{"compound": "C2H8N4O3", "space_group": "#14", "system": "under an applied pressure of 1 GPa", "method": "vdW-DF-C09", "remark": "doubtful", "directionally averaged hole effective mass (harmonic mean) [m_e]": 3.556}
{"compound": "Al5 P1 Sb4", "space_group": "#82", "system": "under an applied pressure of 4.5 GPa", "method": "SCAN", "directionally averaged hole effective mass (harmonic mean) [m_e]": 0.270}
{"compound": "Cl2 Cr1 F1", "space_group": "#71", "system": "biaxially strained by -1% in the (001) plane", "method": "r2SCAN+rVV10", "directionally averaged hole effective mass (harmonic mean) [m_e]": 1.939, "maximum local spin moment [μB]": 2.897, "strain-induced change in total energy [meV/atom]": 2.403, "average in-plane stress (tensile positive) [GPa]": -1.948}
{"compound": "C2 Si1 Ti1", "space_group": "#186", "method": "DFT-PBEsol", "remark": "doubtful", "directionally averaged hole effective mass (harmonic mean) [m_e]": 1.550}